Simulation summary

Compound; Case; Functional; Remark; Result
W(100) surface carrying 1.3 adsorbed fluorine atoms per nm², with no termination before adsorption; reaction HF(g) → F(surface) + 1/2 H2(g), A = 0.80 nm² per surface cell; rev-vdW-DF2//r2SCAN+rVV10; "r2SCAN+rVV10 missed its lab check; r2SCAN+rVV10's magnetism here may be an artefact"; mean reaction energy (from zero up to this coverage) -1.73 eV
AlN(0001) surface precovered with 3/4 ML NH2 and 1/4 ML NH3 atop Al, with 6.0 HCl per nm² then adsorbed; reaction HCl(g) → HCl(surface, split or whole), A = 1.00 nm² per surface cell; r2SCAN+rVV10; "not checked against measurements; the polar slab has an unscreened field"; "mean reaction energy (from zero up to this coverage) -1.42 eV; mean reaction energy (from 4.0 per nm² up to this coverage) -1.53 eV"
diamond(111), with one H on each top C atom, after replacing 4.6 H per nm² by Cl; reaction H(surface) + HCl(g) → Cl(surface) + H2(g), A = 0.88 nm² per surface cell; HSE06//r2SCAN+rVV10; r2SCAN+rVV10 missed its lab check on metals; "mean reaction energy (from zero up to this coverage) 0.95 eV; mean reaction energy (from 1.1 per nm² up to this coverage) 0.97 eV"
GaN(10-10) with NH2 singly capping each uppermost Ga and H singly capping each uppermost N, 4.1 NH2 per nm² of which are substituted by Cl; reaction NH2(surface) + 1/2 Cl2(g) → Cl(surface) + 1/2 N2(g) + H2(g), A = 0.99 nm² per surface cell; r2SCAN+rVV10; not checked against measurements; mean reaction energy (from zero up to this coverage) -1.02 eV
reorganized form of the bare monoclinic ZrO2 (001) facet after HF adsorption to a coverage of 11.2 nm⁻²; reaction HF(g) → HF(surface, split or whole), A = 1.07 nm² per surface cell; (RPA+rSE)@PBEsol//r2SCAN+rVV10; "not checked against measurements; a rebuilt layer, which a real surface needn't reach; rSE may overbind here"; mean reaction energy (from zero up to this coverage) -1.78 eV
initially bare Ag(111), after adsorbing 1.2 F per nm²; reaction 1/2 F2(g) → F(surface), 0.86 nm² cell; rev-vdW-DF2//r2SCAN+rVV10; r2SCAN+rVV10 missed its lab check; mean reaction energy (from zero up to this coverage) -2.55 eV
initially bare Ir(100), after adsorbing 13.6 F per nm²; reaction HF(g) → F(surface) + 1/2 H2(g), 1.18 nm² cell; rev-vdW-DF2//r2SCAN+rVV10; r2SCAN+rVV10 missed its lab check; mean reaction energy (from zero up to this coverage) 0.21 eV
Pd(111) surface carrying 11.4 adsorbed fluorine atoms per nm², with no termination before adsorption; reaction HF(g) → F(surface) + 1/2 H2(g), A = 0.79 nm² per surface cell; RPBE//r2SCAN+rVV10; "r2SCAN+rVV10 missed its lab check; a rebuilt layer, which a real surface needn't reach; its electronic state is in doubt; r2SCAN+rVV10's magnetism here may be an artefact"; mean reaction energy (from zero up to this coverage) 1.03 eV
Rh(111) surface carrying 5.4 adsorbed iodine atoms per nm², with no termination before adsorption; reaction 1/2 I2(g) → I(surface), A = 0.75 nm² per surface cell; r2SCAN+rVV10; "this method missed its lab check; r2SCAN+rVV10's magnetism here may be an artefact"; "mean reaction energy (from zero up to this coverage) -2.45 eV; mean reaction energy (from 4.0 per nm² up to this coverage) -2.35 eV"
Ru(0001) surface carrying 1.3 adsorbed iodine atoms per nm², with no termination before adsorption; reaction 1/2 I2(g) → I(surface), A = 0.76 nm² per surface cell; rev-vdW-DF2//r2SCAN+rVV10; r2SCAN+rVV10 missed its lab check; mean reaction energy (from zero up to this coverage) -2.48 eV
Ta(110) surface carrying 6.5 adsorbed oxygen atoms per nm², with no termination before adsorption; reaction H2O(g) → O(surface) + H2(g), A = 0.92 nm² per surface cell; r2SCAN+rVV10; this method missed its lab check; mean reaction energy (from zero up to this coverage) -2.83 eV
initially pristine α-Al2O3(1-102) after substitution of 2 Br for each of 4.1 O atoms per nm²; reaction O(surface) + 2 HBr(g) → 2 Br(surface) + H2O(g), A = 1.22 nm² per surface cell; RPBE//r2SCAN+rVV10; "not checked against measurements; a rebuilt layer, which a real surface needn't reach"; "mean reaction energy (from zero up to this coverage) -0.53 eV; mean reaction energy (from 1.6 per nm² up to this coverage) -0.21 eV"
F-covered cubic TaN(100) at a coverage of 10.4 F atoms/nm², starting from the clean surface; reaction HF(g) → F(surface) + 1/2 H2(g), A = 0.77 nm² per surface cell; r2SCAN+rVV10; "not checked against measurements; r2SCAN+rVV10's magnetism here may be an artefact; the starting surface has a lower form"; mean reaction energy (from zero up to this coverage) -1.90 eV
Ge(111), with one H on each top Ge atom, after adsorbing 2.4 O per nm²; reaction 1/2 O2(g) → O(surface), 1.25 nm² cell; RPBE//r2SCAN+rVV10; r2SCAN+rVV10 missed its lab check on metals; "mean reaction energy (from zero up to this coverage) -2.31 eV; mean reaction energy (from 1.6 per nm² up to this coverage) -2.35 eV"
Mo(100) surface carrying 5.1 adsorbed hydrogen atoms per nm², with no termination before adsorption; reaction H(g) → H(surface), A = 0.79 nm² per surface cell; RPBE//r2SCAN+rVV10; "r2SCAN+rVV10 missed its lab check; a rebuilt layer, which a real surface needn't reach; r2SCAN+rVV10's magnetism here may be an artefact"; mean reaction energy (from zero up to this coverage) -2.83 eV
initially clean Si(111)-(2×2) adatom–rest-atom surface after adsorption of 7.8 Cl atoms per nm²; reaction 1/2 Cl2(g) → Cl(surface), A = 1.53 nm² per surface cell; r2SCAN+rVV10; "this method missed its lab check on metals; a rebuilt layer, which a real surface needn't reach"; "mean reaction energy (from zero up to this coverage) -2.72 eV; mean reaction energy (from 5.2 per nm² up to this coverage) -2.66 eV"